Simulation summary

formula  symmetry  system  theory  remark  result
InCu3S2  C2/m  -  HSE06 hybrid DFT  -  average volume per atom 18.3 Å3/atom
ordered Cd0.75Zn0.25Se  R3m  lattice parameters set to Cd3ZnS4 values  DFT (PBEsol)  doubtful  ε_∞ (isotropic average) 7.666; orientationally averaged refractive index in the long-wavelength limit 2.769
Na2HgSiS4  I-42m  -1.5% axial strain in the [110] direction  HSE06 hybrid DFT  -  unit-cell parameter a 5.498 Å; lattice parameter c 12.82 Å; theoretical density 3.454 g/cm³; nearest-neighbor distance averaged over all atoms 2.332 Å; min. Na–1NN distance 2.718 Å; longest Na–neighbour distance in the first coordination sphere 2.720 Å
ordered In0.75Al0.25P  R3m  -  HSE06 hybrid DFT  -  average volume per atom 24.3 Å3/atom